Calculated properties

SevenNet-l3i5 (machine-learned potential) predicts that Na2TaNbO6 (sodium tantalum niobium oxide) (No. 146) has a wavenumber of the lowest-lying optical phonon at the Brillouin zone centre (negative if imaginary) of 71.36 cm⁻¹.

MACE-MPA-0 (machine-learned potential) predicts that Al3O4 (Imma) (remark: doubtful: it relaxed to a cell whose proportions differ from the given one's by over 8%) has a wavenumber of the lowest-lying optical phonon at the Brillouin zone centre (negative if imaginary) of 203.1 cm⁻¹.

PBE gives LiLaAg2 intermetallic (No. 123) a wavenumber of the lowest-lying optical phonon at the Brillouin zone centre (negative if imaginary) of -39.01 cm⁻¹.

PET-OMat-S (machine-learned potential) gives indium mononitride (No. 216) (+1% uniaxial deformation along [111]) a wavenumber of the lowest-lying optical phonon at the Brillouin zone centre (negative if imaginary) of 428.1 cm⁻¹.